Computed values

1. tetragonal HfLiON [P4/mmm]: HSE06 computed band gap Eg 0.8 eV
2. K2Sn2O3 [R32]: r2SCAN volumetric mass density 4.06 g/cm³, energy relative to competing phases 5 meV atom⁻¹, cohesive energy per atom 3.98 eV per atom [observed: K2Sn2O3 (rhombohedral, R-3m): density 3.98 g/cm³]
3. monoclinic CrNiI5 [Cm]: r2SCAN+rVV10 net spin moment 0.0 μB/atom
4. Rb3AuSn4 [Pmmn]: r2SCAN computed lowest direct bandgap 1.01 eV
5. trigonal Mg6Ca2SrN6 [P-31m]: r2SCAN with independent particles and HSE06's gap, at long wavelengths static birefringence Δn (IPA) 0.083, index of refraction n(λ → ∞) at the independent-particle level 2.22
6. NbW [P4/nmm]: r2SCAN phonon-limited electrical resistivity at room temperature in the lowest-resistivity direction 5.20 μΩ cm, maximum-to-minimum directional resistivity ratio 1.16, Ziman resistivity ρe-ph at T = 77 K (r²SCAN) 0.69 μΩ cm, phonon-limited temperature coefficient of resistivity α (r2SCAN, 300 K) 0.37 % per K, Drude relaxation time at room temperature (r2SCAN) 15.1 fs, Drude plasma frequency calculated with r2SCAN 7.72 eV
7. LiCaYN2 [P3m1]: G₀W₀@r2SCAN lowest direct Eg^QP (G0W0 from r2SCAN) 3.32 eV, offset of the smallest direct gap above the band gap in G0W0 starting from r2SCAN 0.30 eV
8. monoclinic Na5H5O4 [Cc]: PBEsol net spin moment 0.0 μB/atom